{"formula": "dissociation of adsorbed SiH2Cl2 into adsorbed SiHCl2 and H on the Br-covered, Si-terminated NbSi2(10-12) surface (6.5 Br nm⁻²)", "case": "1.53 nm² surface supercell", "xc": "rev-vdW-DF2", "remark": "this method missed its lab check on clean surfaces' barriers; the surface itself rearranges; the layer rearranges into a higher form than its reference, and a lower one may exist", "reverse activation barrier from the separately adsorbed products [eV]": 0.69, "energy of the transition state relative to the gas-phase reactant [eV]": 0.74}
{"formula": "4H-silicon carbide", "case": "oxygen in an interstitial position neighboring a carbon interstitial (O_i–C_i), 4H polytype, charge -2, C1 symmetry, local vibrational mode: the highest of 4 found about its light atoms", "xc": "RPBE at r²SCAN's lattice", "harmonic wavenumber [cm-1]": 1316}
{"formula": "Ti5Si3 (pentatitanium trisilicide)", "sg": "#193", "case": "hydrogen diffusing interstitially, ∥ (001) plane, direction of lowest diffusivity, no quantum tunneling", "xc": "r²SCAN+rVV10 + harmonic transition-state theory on rescaled r²SCAN geometries and vibrations", "remark": "not checked against measurements", "log10 of the diffusivity in m²/s (100 °C)": -26.5, "log10 of the diffusivity in m²/s (400 °C)": -17.2, "log10 of the diffusivity in m²/s (800 °C)": -12.9, "activation energy of diffusion (Arrhenius slope at 400 °C) [eV]": 1.54, "log10 of the diffusion prefactor D0 in m²/s (400 °C)": -5.6}
{"formula": "Si0.5Ge0.5(100)-(2×1), with one H on each dimer atom", "case": "etch step (*Ge)(*Si)(*SiH)GeH + H2O(g) → (*Ge)(*Si)GeH(OH) + *SiH2 (H2O breaking the Ge-Si dimer bond), at the Ge that starts bonded to H at 1.54, Si at 2.40, Si at 2.46 and Ge at 2.44 Å, whose 2.46 Å bond breaks, 1.22 nm² cell", "xc": "rev-vdW-DF2//r²SCAN+rVV10", "remark": "r2SCAN+rVV10 missed its lab check on barriers; one random arrangement of the alloy", "activation barrier (from the adsorbed state) [eV]": 1.36, "transition-state energy (relative to the separated reactants) [eV]": 1.14, "reverse barrier [eV]": 1.19, "overall barrier (largest rise from any state to a later one) [eV]": 1.36}